Simulation summary

Formula, Symmetry, Case, Theory, Result, measured
(11-20) rhombohedral GeTe surface, -, d_slab = 10.6 Å, PBE, electron affinity (EA) 4.2 eV, "GeTe (R3m): electron affinity 4.2 eV (2e+20 carriers per cm³, from Al-Al2O3-GeTe junction, tunnelling)"
Co3NiFe8, Pm-3m, "neutral Ni-on-Co antisite, 24-atom cell, from the pure elements", PBEsol, formation enthalpy 0.0 eV, -